The (100) surface of Mn3Co4Ga (I4/mmm) was studied in RPBE (remark: on (100), next to Co and Mn), where its RPBE energy barrier for dissociative chemisorption of N₂(g) equals 0.44 eV, its ΔE‡(N₂* dissociation, RPBE) equals 1.10 eV, its RPBE transition-state energy for N₂ dissociation equals 0.408 eV and its RPBE dissociative adsorption energy of N₂ (adjacent fragments) equals -2.08 eV.